DFT results

| Crystal | System | Functional | Remark | Result |
|---|---|---|---|---|
| H at an interstitial site in amorphous In-Ga-Zn oxide (In:Ga:Zn = 3:1:1 at. ratio) | 168-atom sample no. 6 | DD-PBE0 + transition-state theory with r²SCAN prefactors | a learned potential made the glass; the activation energy is too high, to judge by measurements | activation energy of the defect's diffusivity at charge +1, 100 to 400 °C 1.42 eV; base-10 logarithm of the diffusivity prefactor D_0 in cm²/s in the +1 charge state, 100–400 °C -1.9 |
| amorphous In-Ga-Zn-O (In:Ga:Zn = 1:3:6) | O atom (bonded to 1 In, 1 Ga and 2 Zn; 2.61 Å from the defect) at an O vacancy holding two H (charge +2; as one H on metal and a hydroxyl; the missing O was bonded to 1 Ga and 3 Zn; nearest metals Ga at 1.8 Å, Zn at 2.1 Å, Zn at 2.3 Å, Zn at 2.8 Å and Zn at 3.3 Å) | r2SCAN | such values missed their lab check; a learned potential made the glass; the structure isn't a minimum in HSE06; the sign means little, as η is near 1 | ¹⁷O C_Q -2.74 MHz; electric field gradient asymmetry parameter 0.94 |
| aqueous-phase deprotonation reaction [AuCl(H₂O)₃]²⁺ → [AuCl(OH)(H₂O)₂]⁺ + H⁺ | - | ωB97M-V/C-PCM//B3LYP-D4 with no outer waters and a literature proton hydration energy | the same calculation in ωB97M-V/SMD missed its lab check | acidity constant pK_a at 25 °C -24.5 |
| clean α-Al₂O₃(0001) surface with an adsorbed Sn_6 cluster | lowest heaped or upright form | r²SCAN+rVV10 | - | closest Sn···Sn contact within the cluster 2.81 Å; shortest distance to a surface O atom 2.20 Å; cluster net charge from Bader analysis 0.08 e; net Hirshfeld spin moment of the cluster 0.0 μ_B; adhesion energy relative to the free cluster frozen in its supported geometry (positive = bound) 4.37 eV |
| a shorted capacitor of polar (Pca21) ZrO2 (001) between Mo(110) electrodes | 6 cation planes thick, bcc Mo strained to fit the film, abrupt single-domain model, polarization counted from cubic fluorite | r²SCAN+rVV10 | not checked against measurements | minimum principal strain of the electrode matched to the film (tensile positive) 1.2 %; electrode ε_1 (higher principal value, matched to film, tensile +) 3.0 % |
| gas-phase reaction PtF2 → PtF + F | - | rev-vdW-DF2//PBE0-D3(BJ) | not checked against measurements; spin-orbit coupling is treated only roughly | molar enthalpy of reaction at 298 K 488.0 kJ/mol |
| gas-phase reaction SiH₂I₂ + HCl → SiHClI₂ + H₂ | - | CCSD(T)//ωB97X-D3(BJ) | - | enthalpy change from reactants to products at 298 K -74.2 kJ/mol |
| YF₃(010) surface | reaction Y* + F* + Hhfac(g) → Y(hfac)* + HF(g) at a top Y atom (originally bonded to 8 F), 1.66 nm² cell | ωB97M-V//r²SCAN+rVV10 | not checked against measurements | energy of reaction for ligand uptake -0.35 eV |
| SiHCl₃/Ru(0001), clean surface | coverage 0.99 per nm², reacted: split into SiCl2 (on Ru), H (on Ru) and Cl (on Ru), 1 Si-H and 1 Si-Cl bonds opened | r²SCAN+rVV10 | this method missed its lab check; other products may be lower | adsorption energy with surface reaction, referenced to the gas-phase molecule (exothermic negative) -3.80 eV |
| Tb-doped monoclinic HfO₂ (P21/c) with Tb on 12.5% of cation sites and charge-compensating vacancies on 3.12% of O sites | stress-free, one quasi-random Hf28Tb4O62 cell | HSE06 | not checked against measurements | mean optical dielectric constant 4.17 |
| gas-phase reaction InCl2 → InCl + Cl | - | a collision-limit estimate on PBE0-D3(BJ) | not checked against measurements | upper-bound log10 k(p→∞) at 200 °C, with k in s⁻¹ -5.9; upper-bound log10 k(p→∞) at 300 °C, with k in s⁻¹ -2.2; upper-bound log10 k(p→∞) at 400 °C, with k in s⁻¹ 0.4 |
| gas-phase reaction ZrF4 + NH3 → ZrF3(NH2) + HF | - | ωB97M(2)//PBE0-D3(BJ) | not checked against measurements | reaction enthalpy change, ΔH_rxn (298 K) 112.5 kJ/mol |